* bare monoclinic HfO2(001), surface Hf atom (bonded to 4 O, and to Cl of the adsorbate; 0.9 Å below the adsorbate-free surface's top heavy atom) beside intact adsorbed SiMe3Cl, coverage 0.95 per nm²: r2SCAN ΔSCF on r2SCAN+rVV10 geometries (remark: its lab check passed, but had no case like this; the surface is metastable, as it has a lower form; its calibration, in a metal, may not carry over; at best metastable, as a reacted form is lower; a bond of the surface opens; less sure for a transition metal in a compound) BE(Hf 4f7/2) relative to E_vac of the surface prior to adsorption (single-line experimental calibration) 22.38 eV